DFT-PBEsol run on CdSnS3, 2D form, isotropic in-plane strain of +1.5% finished: density of states within about 0.2 eV of the Fermi level = 0.320 states/eV per atom